Relaxed structures from a DFT study of these cases:
- perovskite SrTiO3 with 6 Ca for Sr and 6 Zr for Ti in 8 formula units; one quasi-random cell, stress-free
- perovskite CaZrO3; stress-free

They can include metastable forms, forms that only their symmetry keeps from distorting, and reference structures, such as a clean host or a free molecule. Many lattices were held, and may come from another functional. Learned potentials proposed many of the starting structures, and made any amorphous part.

A crystal, started in the perovskite structure (6 Ca, 24 O, 2 Sr, 2 Ti and 6 Zr atoms), loosely relaxed in PBEsol with the lattice free:
40
Lattice="7.945 0.0028 -0.0967 0.0028 7.983 0.0048 -0.0968 0.0048 7.933" pbc="T T T"
O 5.618 1.633 -0.043
O 5.605 6.312 -0.024
Sr 7.723 0.029 0.073
Ca 3.942 0.007 0.225
O 1.9 7.982 1.41
O 7.877 2.249 1.575
O 5.562 3.908 1.62
O 7.877 5.673 1.598
Ti 5.904 2.121 1.876
Zr 2.009 2.001 1.959
Zr 1.99 5.985 1.965
Ti 5.965 6.124 1.967
O 6.306 7.905 2.174
O 4.057 1.628 2.27
O 4.049 6.271 2.298
O 2.186 3.99 2.537
Ca 0.009 3.993 3.667
Ca 4.245 4.043 3.689
O 6.276 2.377 3.779
O 6.252 5.561 3.794
O 1.619 1.471 3.912
O 1.608 6.555 3.913
Ca 3.687 0.003 3.99
Ca 7.732 0.059 4.044
O 5.585 0.01 5.299
O 3.895 2.482 5.413
O 3.892 5.558 5.434
O 1.339 4.014 5.573
Zr 5.852 2.004 5.819
Zr 5.86 6.014 5.846
Zr 1.944 2.023 5.889
Zr 1.928 6.005 5.887
O 7.864 1.599 6.117
O 7.859 6.439 6.127
O 2.528 0.022 6.223
O 6.068 4.002 6.298
Ca 4.069 4.044 7.685
Sr 0.053 3.998 7.825
O 2.286 2.495 7.896
O 2.269 5.532 7.897

A crystal, started in the perovskite structure (6 Ca, 24 O, 2 Sr, 2 Ti and 6 Zr atoms), loosely relaxed in PBEsol with the lattice free:
40
Lattice="7.9423 0.0037 0.0989 0.0036 7.9788 -0.0004 0.0989 -0.0004 7.9373" pbc="T T T"
O 5.619 1.611 0.143
O 5.623 6.265 0.138
Sr 0.147 4.027 0.176
Ca 4.174 4.065 0.308
O 2.489 0.012 1.655
O 6.102 3.901 1.686
O 7.896 1.693 1.79
O 7.89 6.254 1.79
Zr 2.047 2.015 2.008
Ti 5.994 2.115 2.046
Zr 2.027 5.995 2.026
Ti 5.949 6.097 2.119
O 1.575 4.001 2.349
O 4.071 2.273 2.444
O 4.067 5.624 2.392
O 5.779 7.886 2.491
Ca 3.824 0.048 3.813
Ca 7.816 0.078 3.789
O 1.67 1.529 3.975
O 6.361 2.34 3.97
Ca 4.359 3.98 4.041
O 6.327 5.521 3.96
O 1.696 6.566 3.968
Ca 0.167 3.956 4.176
O 2.386 4.014 5.321
O 4.081 1.518 5.588
O 4.093 6.498 5.587
O 6.59 7.972 5.754
Zr 2.111 6.001 5.921
Zr 2.11 2.02 5.955
Zr 6.028 1.986 6.021
Zr 6.038 5.982 5.987
O 0.091 2.449 6.228
O 0.102 5.547 6.198
O 5.476 3.983 6.254
O 1.897 0.025 6.536
Ca 3.975 7.955 7.76
O 2.492 5.575 7.946
O 2.5 2.504 7.954
Sr 7.821 7.974 7.982

A crystal, started in the perovskite structure (6 Ca, 24 O, 2 Sr, 2 Ti and 6 Zr atoms), relaxed in PBEsol with the lattice free:
40
Lattice="7.9352 -0.0995 -0.0155 -0.0995 7.9953 0.0214 -0.0155 0.0214 7.925" pbc="T T T"
Ca 4.173 3.87 0.027
O 2.366 0.01 1.477
O 7.822 1.618 1.555
O 6.157 3.863 1.63
O 3.942 5.579 1.577
Zr 1.941 2.007 1.911
Ti 5.914 2.077 1.915
Zr 1.895 6.013 1.947
Ti 5.794 6.06 1.959
O 5.49 7.86 2.225
O 3.993 2.289 2.296
O 7.767 6.23 2.281
O 1.583 4.002 2.4
Ca 7.628 0.087 3.791
Ca 3.846 0.281 3.814
O 6.357 2.104 3.781
Ca 7.627 4.139 3.819
Ca 3.712 4.155 3.816
O 5.614 5.482 3.804
O 1.681 1.374 3.864
O 2.518 6.316 3.893
O 3.915 2.39 5.316
O 1.472 4.028 5.384
O 7.823 6.387 5.455
O 5.364 7.937 5.498
Zr 1.944 2.027 5.833
Zr 5.813 5.949 5.847
Zr 1.905 6.032 5.847
Zr 5.859 1.949 5.852
O 6.261 3.946 6.109
O 7.867 1.561 6.175
O 2.416 0.035 6.311
O 3.86 5.482 6.285
O 2.219 2.579 7.843
O 5.433 1.746 7.892
Sr 0.001 3.861 7.87
O 1.45 5.778 7.871
O 6.029 6.264 7.924
Ca 4.014 7.781 7.929
Sr 0.009 7.892 7.888

A crystal, started in the perovskite structure (6 Ca, 24 O, 2 Sr, 2 Ti and 6 Zr atoms), relaxed in r2SCAN+rVV10 with the lattice free:
40
Lattice="7.9523 -0.0946 -0.0149 -0.0946 8.0097 0.0194 -0.0149 0.0194 7.9426" pbc="T T T"
Ca 4.181 3.879 0.02
O 2.371 0.013 1.483
O 7.838 1.626 1.57
O 6.171 3.873 1.645
O 3.955 5.594 1.579
Zr 1.947 2.013 1.916
Ti 5.925 2.082 1.919
Zr 1.905 6.026 1.949
Ti 5.809 6.067 1.961
O 5.507 7.873 2.218
O 4.005 2.295 2.3
O 7.787 6.244 2.28
O 1.59 4.011 2.401
Ca 7.65 0.089 3.796
Ca 3.858 0.279 3.824
O 6.364 2.105 3.79
Ca 7.647 4.146 3.826
Ca 3.725 4.163 3.829
O 5.627 5.506 3.809
O 1.69 1.383 3.873
O 2.522 6.33 3.898
O 3.926 2.401 5.344
O 1.479 4.034 5.395
O 7.844 6.402 5.465
O 5.378 7.953 5.526
Zr 1.949 2.031 5.847
Zr 5.876 1.957 5.862
Zr 1.913 6.044 5.858
Zr 5.83 5.961 5.856
O 6.282 3.956 6.11
O 7.885 1.564 6.185
O 2.426 0.036 6.32
O 3.873 5.488 6.285
O 5.456 1.757 7.914
O 2.224 2.581 7.862
Sr -0.002 3.877 7.891
O 1.466 5.788 7.885
O 6.049 6.259 7.941
Ca 4.032 7.798 7.944
Sr 0.004 7.907 7.908

A crystal, started in the perovskite structure (6 Ca, 24 O, 2 Sr, 2 Ti and 6 Zr atoms), relaxed in LDA with the lattice free:
40
Lattice="7.8651 -0.1065 -0.0158 -0.1067 7.9142 0.0205 -0.0158 0.0205 7.8522" pbc="T T T"
Ca 4.143 3.818 0.037
O 2.361 0.01 1.456
O 7.746 1.592 1.532
O 6.1 3.831 1.611
O 3.901 5.515 1.555
Zr 1.92 1.986 1.895
Ti 5.857 2.039 1.896
Zr 1.871 5.951 1.934
Ti 5.74 5.98 1.938
O 5.431 7.788 2.201
O 3.955 2.276 2.282
O 7.689 6.168 2.27
O 1.554 3.961 2.398
O 6.308 2.081 3.745
Ca 7.543 0.081 3.757
Ca 3.813 0.286 3.766
O 1.658 1.333 3.829
Ca 3.664 4.114 3.777
Ca 7.544 4.094 3.786
O 5.554 5.411 3.765
O 2.518 6.253 3.859
O 3.877 2.366 5.243
O 1.447 3.985 5.321
O 7.748 6.326 5.394
O 5.299 7.849 5.424
Zr 5.801 1.922 5.795
Zr 1.926 2.002 5.779
Zr 5.753 5.882 5.79
Zr 1.885 5.969 5.793
O 6.216 3.9 6.048
O 7.793 1.527 6.124
O 3.819 5.41 6.248
O 2.406 0.034 6.274
O 5.369 1.721 7.822
O 2.2 2.568 7.772
Sr -0.004 3.812 7.798
O 1.418 5.715 7.801
Sr 0.01 7.805 7.816
O 5.973 6.198 7.851
Ca 3.981 7.677 7.863
